Calculated properties

an O vacancy near the interface of HfO2/SiO2 on Si(001) (model 2), 1.1 Å into the amorphous HfO2 from interface 3, the second interface of SiO2 with HfO2, at a site bonded to 2 Hf + 1 Si by HSE06 hybrid DFT (remark: one site in one model; shallow levels aren't counted; includes a wider rearrangement of the stack; a lower structure may be missing) -> stable charge state at the Si VBM 2 e, q(E_F = E_C), Si 0.00 e
N_Si near the SiO₂/Si(001) interface, 1.4 Å into the Si from interface 2, at a site bonded to 4 Si by HSE06 hybrid DFT (remark: one site in one model; shallow levels aren't counted) -> stable charge state at the Si VBM 1 e, q(E_F = E_C), Si -1 e